First-principles data

Ga2AgY2 [P4/mbm, no. 127]
functional: DFT (r2SCAN)
plasma frequency ωp: 3.61 eV
square root of the mean-square Fermi velocity: 4.10 ×10⁵ m/s
product of electrical resistivity ρ and carrier mean free path λ: 16.4 ×10⁻¹⁶ Ω m²
plasma frequency along the direction where it is lowest: 3.52 eV
largest principal value of ωp: 3.79 eV
ρ0λ along the best axis: 13.8 ×10⁻¹⁶ Ω m²

Ag5As [Cmmm]
functional: DFT (r2SCAN)
plasma frequency ωp: 5.56 eV
square root of the mean-square Fermi velocity: 8.88 ×10⁵ m/s
product of electrical resistivity ρ and carrier mean free path λ: 14.7 ×10⁻¹⁶ Ω m²
plasma frequency along the direction where it is lowest: 5.14 eV
largest principal value of ωp: 5.89 eV
ρ0λ along the best axis: 13.1 ×10⁻¹⁶ Ω m²